DFT results

PET-OMat-S (machine-learned potential) run on In2SnCl4 [C2/m] finished: lowest Γ-point phonon frequency excluding acoustic modes (imaginary reported as negative) = -38.64 1/cm